{"compound": "sinoite (disilicon dinitride oxide)", "system": "complex formed by aluminum at the silicon position and fluorine at the oxygen position (Al_Si–F_O), charge -1, spin 1/2, about C1 symmetry, nucleus: F with 1 Al at 1.84 Å and 1 Si at 1.93 Å, part of the defect, 1.93 Å from the atom with the most spin", "method": "PBEsol on HSE06 geometries", "remark": "this charge is never the stable one; in a test radical the isotropic part was over 25% off the all-electron value", "isotropic ¹⁹F hyperfine coupling constant [MHz]": 819, "¹⁹F axial hyperfine parameter (A∥ − a_iso)/2 [MHz]": 234}
{"compound": "the gas-phase dissociation SnMe3(NiPr2) → SnMe2(NiPr2) + CH3", "method": "B2GP-PLYP-D3(BJ)//ωB97X-D3(BJ)", "remark": "not checked against measurements", "bond strength (BDE, 0 K) [eV]": 2.75}
{"compound": "chlorinated monoclinic HfO2(-111) surface at a Cl coverage of 9.2 nm⁻²", "system": "ligand transfer Cl* + HBr → Br* + HCl, which hands Br to a top Hf atom (originally bonded to 4 O and 3 Cl), 1.31 nm² supercell", "method": "RPBE//r2SCAN+rVV10", "remark": "r2SCAN+rVV10 missed its lab check on barriers; a far lower form of the product probably exists; a lower path may exist; includes the strain of a crowded layer", "reverse barrier height referenced to the adsorbed products [eV]": 1.48}
{"compound": "atomic N adsorbed on GaAs(110), with one OH on each top Ga and one H on each top As", "system": "coverage 0.74 per nm²", "method": "r2SCAN+rVV10", "remark": "not checked against measurements; the surface is metastable, as it has a lower form; at best metastable, as a reacted form is lower in r2SCAN+rVV10; a bond of the surface opens", "adsorption energy, defined as E(adsorbate/surface) − E(surface) − E(free adsorbate) [eV]": -3.15, "binding energy relative to ½ N2 (negative = more stable than ½ N2) [eV]": 1.64}
{"compound": "gallium nitride", "system": "complex formed by boron at the gallium position and indium at the gallium position (B_Ga–In_Ga), charge +1, C1 symmetry, local vibrational mode: the 3rd highest of 9, mostly of atoms other than the defect's B", "method": "HSE06 at r2SCAN's lattice", "harm. freq. [cm⁻¹]": 824}
{"compound": "Mo-O cleavage by aqueous HO2⁻ (O-O bond preserved) in a MoO2(OH)-OMoO2OH cluster representing MoO3", "system": "extra explicit waters: 3, etchant: 1 M, path: new group binds to the metal first", "method": "LC-ωPBE-D3(BJ)/SMD//B3LYP-D4", "remark": "this method missed its lab check; the change with temperature is unreliable; the metal has fewer neighbors than in many solids, so may react far more easily than its film; the metal may hold too few waters; ωB97M-V's barriers on metals are below measured ones; forms with a further bridge, which can be much lower, were left out", "decadic logarithm of the Eyring–Polanyi rate per bond in s⁻¹ at 80 °C with etchant at 1 mol dm⁻³": 4.7}
{"compound": "alpha-Al2O3", "space_group": "R-3c", "system": "Tc on Al's site, charge +3, spin 1/2, about C1 symmetry", "method": "PBEsol on HSE06 geometries", "total spin-up minus spin-down population of the Al atoms [electrons]": 0.03, "total spin-up minus spin-down population of the O atoms [electrons]": 0.29, "total spin-up minus spin-down population of the Tc atoms [electrons]": 0.68}
{"compound": "monoclinic zirconia", "space_group": "P21/c", "system": "complex formed by nitrogen at the oxygen position and silicon at the zirconium position (N_O–Si_Zr), charge +2, spin 1/2, on the O site with 3 Zr at a mean 2.09 Å, about C1 symmetry, nucleus: Si with 4 O at 1.71 to 1.79 Å and 1 N at 1.84 Å, part of the defect, 1.84 Å from the atom with the most spin", "method": "PBEsol on HSE06 geometries", "Voronoi spin population of the atom [electrons]": 0.000}
{"compound": "bare Rh(111) surface", "system": "band of the antisymmetric C-H stretch of CH3 bonded to C (the 3rd highest in wavenumber of 3 such; one mode per cell) at the reacting site after the step ZnEt2 → ZnEt* + Et*, 1.0 nm² surface cell", "method": "DFT (PBEsol)", "remark": "the product may have lower forms", "⟨d⟩ of the stretching bonds [Å]": 1.122}
{"compound": "cubic AlSc", "space_group": "Pm-3m", "system": "bismuth diffusion via vacancies, on the Al sublattice, in a pair with one Al vacancy", "method": "optB86b-vdW on r2SCAN geometries", "remark": "not checked against measurements", "Eb(solute–vacancy), with Eb > 0 for attraction [eV]": 0.33}
{"compound": "silicon", "system": "complex formed by a bismuth substitutional and a selenium substitutional (Bi_Si–Se_Si), charge 0, spin 1/2, about C3v symmetry, nucleus: Si with 4 Si at 2.36 Å, 3.66 Å from the atom with the most spin, mean of 6 alike", "method": "HSE06 hybrid DFT", "remark": "probably depends on the cell's size; the isotropic part lacks core polarization", "²⁹Si principal hyperfine coupling constant (smallest in magnitude) [MHz]": -13.6, "median-magnitude eigenvalue of A(²⁹Si) [MHz]": -14.6, "largest-magnitude principal component of A(²⁹Si) [MHz]": -16.1}
{"compound": "antipolar orthorhombic (Pbca) Hf0.5Zr0.5O2 with La on 6.25% of the cation sites and H on 3.12% of the anion sites", "system": "stress-free, one quasi-random Hf15Zr15La2O62H2 cell", "method": "r2SCAN+rVV10", "Bader charge of La (average) [e]": 2.12, "Bader charge of Hf (average) [e]": 2.72, "Bader charge of Zr (average) [e]": 2.68, "Bader charge of O (average) [e]": -1.35, "Bader charge of H (average) [e]": -0.63}